thermal ALD of TaSi2 on Si-terminated TaSi2(10-12) from Ta((CH3)3CN)(N(CH3)2)3, then SiH4, then H2, doses: 10 Pa for 2 s then 100 Pa for 10 s then 100 Pa for 10 s, with 5 s purges | a mean-field microkinetic model on r2SCAN+rVV10//rev-vdW-DF2 (worse than guessing on published processes) (remark: this model missed its lab check; growth from the precursor alone may be false; the model has no sink for the precursor's carbon, so any that stays limits growth; saturation is unsure, as dense layers rebuild the surface; no growth of TaSi2, with solid Si3N4 favoured; that may be false, as this functional puts deposition too far uphill; not yet steady) | net areal density of Si atoms added per cycle at 100 °C 0.00 atoms/nm² | net areal density of Ta atoms added per cycle at 100 °C 0.00 atoms/nm² | net areal density of Si atoms added per cycle at 300 °C 0.0056 atoms/nm² | net areal density of Ta atoms added per cycle at 300 °C 0.00 atoms/nm² | net areal density of Si atoms added per cycle at 400 °C 0.0055 atoms/nm² | net areal density of Ta atoms added per cycle at 400 °C 0.00 atoms/nm²
thermal ALD of WSi2 on Si-terminated tetragonal WSi2(112) using WBr5 and then SiH2Cl2, doses: 10 Pa for 2 s then 100 Pa for 10 s, with 5 s purges | a mean-field microkinetic model on r2SCAN+rVV10//rev-vdW-DF2 (worse than guessing on published processes) (remark: this model missed its lab check; growth from the precursor alone may be false; some by-products' volatility is assumed; saturation is unsure, as dense layers rebuild the surface; no growth of WSi2; that may be false, as this functional puts deposition too far uphill; not yet steady) | net areal density of Si atoms added per cycle at 200 °C 0.00 atoms/nm² | net areal density of W atoms added per cycle at 200 °C 0.00 atoms/nm²
thermal ALD of TiSi2 on Si-terminated C54-TiSi2(111) from Ti(CH3)2Cp2, then Si2H6, doses: 10 Pa for 2 s then 100 Pa for 10 s, with 5 s purges | a mean-field microkinetic model on optB88-vdW//rev-vdW-DF2 (worse than guessing on published processes) (remark: this model missed its lab check; the model has no sink for the precursor's carbon, so any that stays limits growth; saturation is unsure, as dense layers rebuild the surface; no growth of TiSi2, with solid SiC favoured; that may be false, as this functional puts deposition too far uphill) | net areal density of Si atoms added per cycle at 100 °C 0.00 atoms/nm² | net areal density of Ti atoms added per cycle at 100 °C 0.00 atoms/nm² | net areal density of Si atoms added per cycle at 200 °C 0.00 atoms/nm² | net areal density of Ti atoms added per cycle at 200 °C 0.00 atoms/nm² | net areal density of Si atoms added per cycle at 300 °C 0.00 atoms/nm² | net areal density of Ti atoms added per cycle at 300 °C 0.00 atoms/nm²